First-principles data

Calculations on SiGe (P3m1) (at 3 GPa) with DFT (PBEsol) yield an average volume per atom of 20.7 Å^3/atom.
With PBE0+D3(BJ)-ATM, we obtain for Sc3GaCdZnO8 (R3m, #160) a calculated lowest direct band-gap energy E_dir of 5.071 eV.